First-principles data

Task: estimate the HSE06 result for Ge4SiS6 (space group Cc).
Answer: electronic permittivity 7.06, refractive index 2.66, birefringence 0.176, reflectance below the gap 0.205 and electronic polarisability 41.6 Å³ per formula unit

Task: estimate the r2SCAN with spin–orbit coupling result for conduction electrons in triclinic zinc metavanadate (ZnV2O6) (space group P-1).
Answer: Seebeck coefficient at 300 K (doping 1e+18 per cm³) -692 μV/K, Seebeck coefficient at 300 K (doping 1e+19 per cm³) -494 μV/K, Seebeck coefficient at 300 K (doping 1e+20 per cm³) -297 μV/K and Seebeck coefficient at 300 K (doping 1e+21 per cm³) -119 μV/K

Q: What does r2SCAN give for orthorhombic SrAu2P4 (space group Fddd) (evaluated at temperature T = 300 K)?
A: The lattice thermal conductivity (a) is 3.1 W/(m K), the lattice thermal conductivity (b) is 3.5 W/(m K) and the lattice thermal conductivity (c) is 0.75 W/(m K).

Task: estimate the r2SCAN result for tetragonal SrGe2P2 (space group P42mc) (remark: without LO-TO splitting).
Answer: highest zone-center phonon 369 cm-1

Task: estimate the r2SCAN+U result for tetragonal MnGaNbO6 (space group P42nm) (evaluated at temperature T = 300 K).
Answer: cubic forces at classical thermal displacements percent of harmonic 14, four phonon percent of heat carrying phonons scattering 6 and tunnelling percent of conductivity 8

Task: estimate the r2SCAN result for triclinic Ba3Bi2O6 (space group P-1).
Answer: static dielectric constant 19

Task: estimate the r2SCAN result for monoclinic AgSi2BO6 (space group C2/c) (evaluated at temperature T = 600 K).
Answer: lattice thermal conductivity 2.7 W/(m K), isotopically pure lattice thermal conductivity 2.7 W/(m K), lattice thermal conductivity in 100 nm grains 2.6 W/(m K), lattice thermal diffusivity 0.90 mm²/s, isochoric heat capacity 2.97 MJ/(m³ K) and heat capacity weighted anharmonic linewidth percent of frequency 6.6

Task: estimate the r2SCAN result for CaAl2SiN4 (space group Pmn21).
Answer: largest longitudinal e 1.12 C/m², largest longitudinal d 4.3 pC/N, largest shear d 9.1 pC/N, size of hydrostatic d 0.1 pC/N, largest longitudinal g 47.9 mV m/N and largest thickness coupling k2 4.0 %